First-principles data

gaseous GeMeCl⁺, doublet, cation of: chloro(methyl)germanium by ωB97X-D3(BJ) → zero-point vibrational energy 1.005 eV, ω_min (harmonic) 76 cm^-1, ω_max (harmonic) 3217 cm^-1
gaseous Rh(NH2)(OAc)2, name: bis(acetato)(amido)rhodium by ωB97X-D3(BJ) → zero-point vibrational energy 3.571 eV